According to r²SCAN, trigonal CaAlSiH (space group P3m1, #156) has a net magnetization of 0.00 Bohr magnetons per atom.
At the r²SCAN level, hexagonal LaPt6B2 (space group P6/mmm, #191) shows a net magnetization of 0.00 Bohr magnetons per atom.
At the r²SCAN+rVV10 level, ThAuSi (space group P-6m2) shows a net magnetization of 0.00 Bohr magnetons per atom.
At the r²SCAN+rVV10 level, triclinic CsCu2ScBr6 (space group P1, #1) shows a net magnetization of 0.00 Bohr magnetons per atom.
According to r²SCAN+rVV10, half-Heusler titanium nickel tin has a net magnetization of 0.00 Bohr magnetons per atom.
At the PBEsol level, orthorhombic Tb2TiN2S2 (space group Cmce, #64) (remark: 4f moments left out) shows a net magnetization of 0.00 Bohr magnetons per atom.
At the r²SCAN+rVV10 level, tetragonal MgAl2Te4 (space group I-4, #82) shows a net magnetization of 0.00 Bohr magnetons per atom.
According to r²SCAN, tetragonal cesium perrhenate (space group I4_1/a, #88) has a net magnetization of 0.00 Bohr magnetons per atom.
According to r²SCAN, KTaN2 (space group P4/nmm) has a net magnetization of 0.00 Bohr magnetons per atom.
According to r²SCAN+D4, tetragonal CdClF (space group P4/nmm, #129) has a net magnetization of 0.00 Bohr magnetons per atom.
At the PBE level, orthorhombic Th2ZrNi4 (space group Immm, #71) shows a net magnetization of 0.00 Bohr magnetons per atom.
According to r²SCAN, cubic YPaRu2 (space group Fm-3m, #225) has a net magnetization of 0.00 Bohr magnetons per atom.
At the r²SCAN level, NaZr3P4 (space group R-3m) shows a net magnetization of 0.00 Bohr magnetons per atom.
At the r²SCAN+U level, Sr2MnFeO6 (space group P3m1) shows a net magnetization of 0.40 Bohr magnetons per atom.
At the r²SCAN level, ZrPtGe (space group Pnma) shows a net magnetization of 0.00 Bohr magnetons per atom.
According to HSE06+D3, orthorhombic TlBi2O2Cl5 (space group C222_1, #20) has a net magnetization of 0.00 Bohr magnetons per atom.